Calculated properties

crystal  symmetry  method  calculated energy band gap [eV]
F5KNi  P2_12_12_1  HSE06  3.38
AlB2O6Sc  R-3  HSE06  6.44
BiCdI2  P-3m1  HSE06  0.45
B4Be2GeO28Si5Sr8  P2  HSE06  6.24